First-principles data

MnCoPdNi (Pmm2, No. 25), (110) surface, film 8.5 angstroms in thickness by GGA-PBEsol -> surface energy 1.95 J/m2
KNi₂Se₂ (I4/mmm, No. 139), (100) surface, film 3.9 angstroms in thickness by GGA-PBEsol -> surface energy 0.40 J/m2
Y₂Ni₂Ge (Immm, No. 71), (100) surface, film 8.2 angstroms in thickness by r²SCAN -> surface energy 1.42 J/m2
pyrite-type MgTe2 (Pa-3), (111) surface, 8.2 Å film by PBE+D3(BJ) (remark: doubtful: it includes the strain energy of another functional's geometry) -> surface energy 0.88 J/m2
L10 PdNi, (110) surface, film 5.6 angstroms in thickness by MEAM (force field) -> surface energy 1.72 J/m2
CoNi₂Al₃ (P3̄m1, No. 164), (101̄0) surface, film 7.0 angstroms in thickness by r2SCAN+rVV10 (remark: doubtful: it includes the strain energy of another functional's geometry) -> surface energy 2.42 J/m2
Pb2SSe (P4/nmm), (100) surface, 8.6 Å film by GGA-PBE (remark: doubtful: it includes the strain energy of another functional's geometry) -> surface energy 0.21 J/m2
face-centered cubic palladium, (001) surface, film 17.7 angstroms in thickness by PET-OMat-S (machine-learned potential) -> surface energy 1.48 J/m2; vs observed: Pd (fcc, Fm-3m): mean surface energy 2.1 J/m²
β-zirconium monosilicide (Cmcm, No. 63), (110) surface, film 14.0 angstroms in thickness by DFT-LDA (remark: doubtful: it includes the strain energy of another functional's geometry) -> surface energy 2.75 J/m2
RuCoAl₂ (P4/mmm, No. 123), (110) surface, film 6.2 angstroms in thickness by GGA-PBEsol -> surface energy 2.45 J/m2
Ta₃CN₂ (Cm, No. 8), (010) surface, film 5.9 angstroms in thickness by r²SCAN -> surface energy 3.13 J/m2
ordered AlP₀.₅As₀.₅ (R3m, No. 160), (112̄0) surface, film 13.8 angstroms in thickness by DFT-LDA (remark: doubtful: it includes the strain energy of another functional's geometry) -> surface energy 1.02 J/m2
Hf₃CN₂ (Immm, No. 71), (001) surface, film 14.5 angstroms in thickness by SevenNet-l3i5 (machine-learned potential) -> surface energy 1.90 J/m2
barium cerium oxide (Pnma, No. 62), (001) surface, film 12.4 angstroms in thickness by PET-OMat-S (machine-learned potential) -> surface energy 0.76 J/m2
ThRu₂Ge₂ (I4/mmm, No. 139), (100) surface, film 8.5 angstroms in thickness by PET-OMat-S (machine-learned potential) -> surface energy 1.73 J/m2
wurtzite zinc monosulfide (P6₃mc, No. 186), (101̄0) surface, film 13.3 angstroms in thickness by GGA-PBEsol (remark: doubtful: it includes the strain energy of another functional's geometry) -> surface energy 0.47 J/m2
AuAgAl (R3m, No. 160), (112̄0) surface, film 5.9 angstroms in thickness by MACE-MPA-0 (machine-learned potential) -> surface energy 0.81 J/m2
EuZn₂P₂ (P3̄m1, No. 164), (112̄0) surface, film 4.0 angstroms in thickness by GGA-PBEsol -> surface energy 0.87 J/m2
Ti₂PtPdSi₂ (Pmn2₁, No. 31), (100) surface, film 7.6 angstroms in thickness by GGA-PBE -> surface energy 2.20 J/m2
B2 cobalt monoaluminide, (110) surface, film 8.0 angstroms in thickness by MACE-MPA-0 (machine-learned potential) -> surface energy 2.10 J/m2
Al₂Cu (P2/m, No. 10), (001) surface, film 19.6 angstroms in thickness by MACE-MPA-0 (machine-learned potential) -> surface energy 0.87 J/m2
cuprite-type disilver oxide, (111) surface, film 5.4 angstroms in thickness by DFT-LDA -> surface energy 0.76 J/m2
CoCu (P6₃/mmc, No. 194), (101̄0) surface, film 8.5 angstroms in thickness by GGA-PBEsol -> surface energy 2.07 J/m2
scheelite calcium wolframate, (001) surface, film 5.8 angstroms in thickness by PET-OMAD-S (machine-learned potential) -> surface energy 0.45 J/m2